First-principles data

Formula	Symmetry	Method	Result
orthorhombic Eu2AgSi3	Fddd	r2SCAN	partial DOS of Eu 5d states at EF per eV and Eu atom 0.25; partial DOS of Eu 4f states at EF per eV and Eu atom 0.99; partial DOS of Ag 4d states at EF per eV and Ag atom 0.026; partial DOS of Si 3p states at EF per eV and Si atom 0.13
trigonal Ba6PdPt2	P-31m	r²SCAN+rVV10	shear modulus of elasticity 6.0 GPa; Young's modulus 15.8 GPa; transverse contraction ratio 0.33; crystal density 5.45 g/cm^3; bulk modulus B 14.3 GPa; elastic anisotropy (universal index) 4.4
tetragonal HfNi2B2	I4/mmm	r2SCAN	minimum B–B interatomic distance 1.76 angstrom; nearest-neighbour Ni–B distance 2.14 angstrom; nearest-neighbour Hf–B distance 2.56 angstrom
Mg6Pd	Cmcm	r2SCAN	unscreened intraband plasma energy 5.74 eV; smallest principal value of unscreened ħω_p 4.89 eV; lowest plasmon energy 10.98 eV; negative of the ratio of the real to the imaginary part of the permittivity at 633 nm 1.6; αs (opaque sample) 18 %; luminous transmittance of a 10 nm thick film 25 %
monoclinic Ag2TiTe3	C2/m	r²SCAN+rVV10	shear modulus of elasticity 18.3 GPa; Young's modulus 48.0 GPa; transverse contraction ratio 0.31; crystal density 6.84 g/cm^3; bulk modulus B 41.1 GPa; elastic anisotropy (universal index) 1.0
monoclinic NH4WCl6	C2/c	r²SCAN+U+rVV10	Cl 3p orbital occupancy per atom 5.4; band center ε_3p − E_VBM of occupied Cl states -2.48 eV
rhombohedral La2MgPt6B	R-3m	r2SCAN	intraband plasma frequency 2.87 eV; root-mean-square Fermi velocity 4.55 ×10⁵ m/s; λ × ρ0 29.8 ×10⁻¹⁶ Ω m²; smallest principal plasma frequency 1.67 eV; maximum plasma frequency 3.31 eV; ρλ product along the best axis 23.2 ×10⁻¹⁶ Ω m²
Cs2RbFe(CN)6	P21/c	r2SCAN	pressure coefficient of the band gap dE_g/dP -44.8 meV/GPa; computed derivative of the band gap with respect to ln V 0.66 eV; computed hydrostatic deformation potential of the lowest direct gap (dE/d ln V) 0.48 eV; normalized volume derivative of the magnetic moment, (V/M)(dM/dV) 0.00; bulk modulus B 14.7 GPa
C17H15BrN2O2	P-1	r2SCAN	r2SCAN gap without SOC 2.98 eV
rhombohedral ordered MnI0.5Br0.5Cl	R3m	r²SCAN+U+rVV10	computed minimum direct band gap 2.80 eV; computed band gap including spin-orbit coupling 2.09 eV
orthorhombic TlSrInF6	Imma	r²SCAN shifted to the HSE06 gap	optical absorption edge at 1 μm⁻¹ (direct transitions only) 5.98 eV; computed onset energy in excess of the band gap Eg 0.07 eV; optical absorption edge at 10 μm⁻¹ (direct transitions only) 6.13 eV; direct absorption coefficient at 589 nm 0.00 per μm; ideal PCE at 0.5 μm absorber thickness (direct transitions only) 0.0 %
hexagonal Y3Mg3IrCuAg	P-6	r2SCAN	width of the hyperbolic frequency range 0.00 eV; interband ε2 averaged over 800–2500 nm 41